{"formula": "diamond cubic Si", "case": "complex of substitutional selenium and substitutional gold, charge 0, spin 1/2, about Cs symmetry, nucleus: Se with 3 Si at 2.42 Å and 1 Au at 2.76 Å, part of the defect, 2.76 Å from the atom with the most spin", "xc": "DD-PBE0 on HSE06 geometries", "remark": "sensitive to the k-mesh; rough, as it's sensitive to the k-mesh; the isotropic part lacks core polarization", "isotropic ⁷⁷Se hyperfine coupling constant [MHz]": -10.7, "uniaxial hyperfine parameter (A∥ − A_iso)/2 of selenium-77 [MHz]": 2.14}